Simulation summary

Crystal & Symmetry & System & observed & Method & Remark & Result \\
\hline
CuAu-I ordered InGaAs2 & P-4m2 & neutral Li interstitial, 32-atom cell & - & DFT (PBEsol) & - & calculated energy gap between occupied and unoccupied states 0.000 eV \\
KSn2AsBr2 & P-6m2 & - & - & DFT (PBEsol) & - & calculated energy gap between occupied and unoccupied states 0.000 eV \\
GaAl6Sb7 & I-4m2 & v_Sb^{0} center (site 1 of 4), periodic cell with 28 atoms & - & PW91 & - & calculated energy gap between occupied and unoccupied states 0.000 eV \\
SiGe7 & P3m1 & In_Ge center (site 6 of 7), 1 in every 63 substituted & - & GFN1-xTB (tight binding) & - & calculated energy gap between occupied and unoccupied states 0.000 eV \\
GaAl3N4 & Pm & N_i^{0} center, periodic cell with 32 atoms & - & HSE06@PBE & - & calculated energy gap between occupied and unoccupied states 1.880 eV; total spin magnetic moment of the cell 1 Bohr magnetons; maximum site-projected spin moment 0.215 Bohr magnetons \\
Mg7ZnO8 & Cmmm & Au_Mg center (site 3 of 3), dopant: Au, 7.14% & - & PBE0@PBE & - & calculated energy gap between occupied and unoccupied states 2.765 eV; total spin magnetic moment of the cell 1 Bohr magnetons; maximum site-projected spin moment 0.494 Bohr magnetons \\
Hf4ZrTi3S16 & P-3m1 & Hf_i^{0} center, periodic cell with 24 atoms & - & HSE06 hybrid DFT & - & calculated energy gap between occupied and unoccupied states 0.000 eV \\
tritin tetranitride & P31c & C_N center (site 2 of 4), 1 in every 16 substituted & - & BLYP & doubtful & calculated energy gap between occupied and unoccupied states 0.210 eV \\
CoAl2O4 & Fd-3m & - & ordered moment = 1.9 μB (spinel, for Co, collinear, along [001]) & HSE06 hybrid DFT & - & calculated energy gap between occupied and unoccupied states 5.118 eV; maximum site-projected spin moment 2.680 Bohr magnetons \\
Pb4SnSe4Te & R3m & Br_Se center (site 3 of 4), dopant: Br, 25% & - & DFT (PBE) & - & calculated energy gap between occupied and unoccupied states 0.000 eV \\
In2GaN3 & P3m1 & v_In^{0} center (site 1 of 4), periodic cell with 36 atoms & - & DFT (PBE) & doubtful: the moment doesn't fit the electron count, so bands are partly filled on this k-mesh & calculated energy gap between occupied and unoccupied states 0.000 eV \\
AlBN2 & Cm & C_N center (4-fold site), 1 in every 16 substituted & - & HSE06@PBE & - & calculated energy gap between occupied and unoccupied states 1.931 eV; total spin magnetic moment of the cell 1 Bohr magnetons; maximum site-projected spin moment 0.213 Bohr magnetons \\